Si-site C near the boundary between SiO₂ and polar-face 4H-SiC, depth 3.2 Å in 4H-SiC from interface 1, Si-face (0001) 4H-SiC/SiO₂, 4-fold C-coordinated site by r²SCAN (remark: one site in one model; one charge is only metastable; the same calculation in HSE06 missed its lab check) -> transition level above valence band of 4H-SiC (+1/0) -0.50 eV, transition level above valence band of 4H-SiC (0/-1) 2.78 eV
SiO₂/Si₀.₅Ge₀.₅(001) strained to Si, Si atom (bonded to 1 N at 1.63 Å, 2 O at 1.65 to 1.67 Å and 1 Si at 2.29 Å; bonded to the added N; 0.2 Å into the Si0.5Ge0.5 from the interface) at an O vacancy with added N (charge -1; 0.1 Å into the Si0.5Ge0.5 from the interface) in a stack by PBEsol ΔSCF on HSE06 geometries (remark: atoms' shifts narrowly missed their lab check; one small model of the interface; the alloy is an ordered stand-in; includes a wider rearrangement of the stack; atoms move off their sites; the frozen core made Si's shifts 12% too large in test molecules) -> core-level Si 2p binding-energy shift (relative to the same atom without the defect) -0.40 eV, initial-state part of the Si 2p shift (relative to the same atom without the defect) -0.73 eV, final-state (screening) part of the Si 2p shift (relative to the same atom without the defect) 0.33 eV
tetragonal NbP (I4₁md, no. 109) by r²SCAN (remark: not checked against measurements) -> bulk ballistic conductance per area at 300 K (along [010]) 0.0603 ×10¹⁵ S/m²
gaseous SiCl2BrI, name: bromodichloroiodosilane by ωB97M-V//ωB97X-D3(BJ) -> I 5p share of the orbital emptied by vertical ionization 85 %, Br 4p share of the orbital emptied by vertical ionization 11 %, root-mean-square radius of the orbital emptied by vertical ionization 1.9 Å
freestanding (0001)-oriented film of wurtzite GaN (P63mc, 10 cation layers thick), pristine surface by r2SCAN+rVV10 (remark: not checked against measurements; the relaxation didn't fully converge) -> effective coordination number in cation layer 1 (counted from the polarization's positive face) 3.0, effective coordination number in cation layer 2 (counted from the polarization's positive face) 4.0, effective coordination number in cation layer 3 (counted from the polarization's positive face) 4.0, effective coordination number in cation layer 4 (counted from the polarization's positive face) 4.0, effective coordination number in cation layer 5 (counted from the polarization's positive face) 4.0, effective coordination number in cation layer 6 (counted from the polarization's positive face) 4.0
monoclinic HfO₂ (P2₁/c, no. 14), defect pair of a Hf vacancy and an O vacancy, charge -2, on the O site with 3 Hf at 2.04 to 2.14 Å, atom: Hf with 6 O at 1.92 to 2.25 Å, 2.3 Å from the defect by PBEsol ΔSCF on r2SCAN geometries (remark: such values missed their lab check, which had only other elements; the frozen core may make Hf's shifts 10 to 20% too large) -> core-level Hf 4f binding-energy shift (relative to the perfect crystal) -0.43 eV
H2O adsorbed on GaAs(100)-(2×2), ending in As-S pairs, coverage 0.78 × 10¹⁴ cm⁻², molecular state by rev-vdW-DF2//r2SCAN+rVV10 (remark: not checked against measurements) -> adsorption energy (negative if bound) -0.39 eV
hydroxylated α-cristobalite SiO₂(101) with 4.9 single silanols per nm², reaction O-H* + SiMe3(OMe) → O-SiMe2(OMe)* + CH4 (first ligand exchange), 1.63 nm² slab cell by r2SCAN+rVV10 -> length of the new Si-O bond in the product 1.62 Å
gas-phase dissociative electron attachment e⁻ + SiH3Ph → SiH3⁻ + Ph by r2SCAN-D4//ωB97X-D3(BJ) (remark: not checked against measurements) -> thermochemical threshold energy at 0 K 2.53 eV
CCHCHC adsorbed on Ir(211) with an O precoverage of 5.5 nm⁻², simulation cell of 1.09 nm² in the surface plane by r2SCAN+rVV10//rev-vdW-DF2 (remark: the same calculation in rev-vdW-DF2 missed its lab check on clean surfaces) -> formation energy (against CH4(g) and H2(g)) 4.75 eV, change in adsorption energy from the clean surface (positive if weaker) 0.69 eV
orthorhombic Sc₃P (Pnma, no. 62), r2SCAN cell and atomic positions, with b > a > c by PBEsol + Boltzmann transport with a constant mean free path (remark: not checked against measurements) -> transverse orbital magnetoresistance Δρ/ρ (averaged over three axes, with field times mean free path at 100 T nm) 3.6 %, transverse orbital magnetoresistance Δρ/ρ (averaged over three axes, with field times mean free path at 1000 T nm) 89 %, longitudinal orbital magnetoresistance Δρ/ρ (averaged over three axes, with field times mean free path at 100 T nm) 1.4 %, longitudinal orbital magnetoresistance Δρ/ρ (averaged over three axes, with field times mean free path at 1000 T nm) 18 %
hexagonal Nb₅Ge₃B (P6₃/mcm, no. 193), relaxed using the r2SCAN functional by HSE -> mean Fermi velocity 4.73 ×10⁵ m/s